Formula, System, Theory, Remark, ΔE_ads before reaction (negative if bound) [eV], ΔE (separated reactants → separated products) [eV], "Reaction energy before product desorption, relative to the separated reactants [eV]", ΔE_des of the gaseous product [eV], "E_rxn for the most stable form of the surface found, isolated reactants to isolated products [eV]"
a-Al2O3 with 7.2 F/nm², "ligand transfer F* + Hhfac → hfac* + HF, which hands hfac to a top Al atom (originally bonded to 2 O and 2 F), lateral cell area of 1.11 nm²", r²SCAN+rVV10, "not checked against measurements; one patch of a glass that a learned potential made; the surface is metastable, as it has a lower form", -1.43, -0.36, -0.63, 0.28, -0.64